Computed values

r²SCAN ΔSCF on r²SCAN+rVV10 geometries run on Ge(100)-(2×1), with one H on each dimer atom, surface Ge atom (bonded to 3 O of the adsorbate; 2.4 Å above the adsorbate-free surface's top heavy atom) beside reacted RuO4 (split into GeHO3Ru (with GeH from the slab, on Ge) and O (on Ge)), coverage 0.78 per nm² (remark: its lab check passed, but had no case like this; a 3p hole stands in for the 3d one; other products may be lower) finished: Ge 3d5/2 core ionization energy (relative to the vacuum level of the surface with no adsorbate, calibrated using one experimental peak) = 34.55 eV, ΔBE(Ge 3d5/2) vs. the substrate peak = 0.90 eV, ΔBE_initial(Ge 3d5/2) vs. substrate peak = -0.33 eV, Ge 3d5/2 final-state shift vs. the substrate line = 1.23 eV